Calculated properties

- I-42d CuInTe2(103) on Fm-3m CrN(100): r2SCAN+rVV10 with HSE06 band edges VBO (CuInTe₂ − CrN) 0.768 eV, CBO (CuInTe₂ − CrN) -0.0191 eV
- Hf₅Te₄(100) [I4/m]/K(110) [Im3̄m], coincidence cell 2: r2SCAN+rVV10 work of interfacial separation 0.565 J/m^2, shortest interatomic distance across the interface 3.30 Å, junction contact potential 0.982 eV
- CuGaS₂(110) [I4̄2d] with a RbLuSe₂(101̄4) [R3̄m] overlayer: r2SCAN+rVV10 with HSE06 band edges VBO (RbLuSe₂ − CuGaS₂) 0.454 eV, CBO (RbLuSe₂ − CuGaS₂) 0.925 eV
- CuInSe₂(110) [I4̄2d]/HgCdTe₂(100) [P4̄m2] [zincblende (110)]: r2SCAN+rVV10 shortest interatomic distance across the interface 2.79 Å, interfacial dipole energy 0.450 eV
- Cu₂CdSiSe₄(010) [Pmn2₁]/CaUO₄(011̄2) [R3̄m]: r2SCAN+rVV10 work of interfacial separation 0.665 J/m^2, shortest interatomic distance across the interface 1.95 Å, interfacial dipole energy 0.366 eV
- Yb on BAs(110): r2SCAN with HSE06 band edges (remark: this method failed a lab check: a barrier's change between two contacts on one III–V crystal; this method failed a lab check: a barrier's change between two nitrides or other such compounds on Si or Ge) Ec − EF at the interface 1.38 eV, EF − Ev at the interface 0.381 eV
- Ba₃P₄(010) [Fdd2]/La₂SiO₅(101̄) [P2₁/c]: r2SCAN+rVV10 work of interfacial separation 0.745 J/m^2, shortest interatomic distance across the interface 2.50 Å, interfacial dipole energy -0.207 eV
- BiVO₄(010) [C2/c] with a Lu₂O₃(100) [Ia3̄] overlayer: r2SCAN+rVV10 with HSE06 band edges VBO (Lu₂O₃ − BiVO₄) -0.0543 eV, CBO (Lu₂O₃ − BiVO₄) 2.52 eV